First-principles data

Within LDA, the trigonal PdCo2Si6 (10-11) surface (P-3m1) (12.4 Å thick film) is found to have a mean distance to the closest neighbouring atom of 2.279 Å, a film thickness t from the outermost nuclear positions of 10.84 Å and a min. internuclear distance of 2.211 Å. hexagonal GaSe (P63/mmc) was studied in PBE+SOC, where its average DOS within approximately ±0.4 eV of the Fermi level equals 0.301 states/eV per atom. Within r²SCAN, SnHgSeTe (Pm) (under -1.6% of biaxial strain in the (100) plane ({100} on the underlying tetragonal axes)) is found to have an average DOS within approximately ±0.4 eV of the Fermi level of 0.326 states/eV per atom. A freestanding sheet of SnC was studied in HSE06, where its ionization potential equals 4.9 eV. Within PET-MAD-S 1.6+D3(BJ) (machine-learned potential), a freestanding sheet of monoclinic WMo3SSe7 (Cm) (1 ML) is found to have a cleavage energy E_cl of 0.5 J/m². orthorhombic V2NbTa2C5 (Immm) was studied in PET-OMat-S (machine-learned potential) (remark: without LO-TO splitting), where its top zone-centre optical mode equals 701 cm^-1. The neutral V_Ge defect (site 1 of 2) in 4H-Ge (32-site supercell, all Δμ = 0 relative to the elemental phases) was studied in SevenNet-0 (machine-learned potential), where its formation enthalpy equals 1.1 eV. Within r²SCAN+rVV10, Na2O (Fm-3m) is found to have a calculated max. energy gap near E_F of 2.605 eV and a calculated energy separation between the highest filled and lowest empty states of 2.605 eV. Within PBE, the monoclinic Sc3InN4 (010) surface (C2/m) (4.8 Å thick film) (remark: doubtful: it includes the strain energy of another functional's geometry) is found to have a γ_surf of 2.5 J/m². Within PBEsol, the (110) surface of Pb2Sn4Se3Te3 (P2/m) (7.6 Å film) is found to have a mean distance to the closest neighbouring atom of 2.828 Å, a film thickness t from the outermost nuclear positions of 7.027 Å and a min. internuclear distance of 2.711 Å. Within r²SCAN, orthorhombic TiSiO4 (Pmn21) (remark: doubtful: it includes the strain energy of another functional's geometry) is found to have a formation energy from the elements of -3.1 eV/atom. Within LDA, the neutral V_N defect (next to 3 Ge) in tetragonal Ge5SiN8 (I-4) (28-site supercell, all Δμ = 0 relative to the elemental phases) (remark: doubtful: it includes the strain energy of another functional's geometry) is found to have a formation enthalpy of 3.4 eV.